Crystal & Symmetry & Theory & Remark & Average DOS within approximately ±0.2 eV of the Fermi level [states/eV per atom] & Spin polarization near E$_F$ [%] & Largest atomic spin magnetic moment [Bohr magnetons] \\
\hline
Mg6MnGa2 & P-62m & DFT-HSE06 & not the ground state & 0.427 & -8.10 & 4.426 \\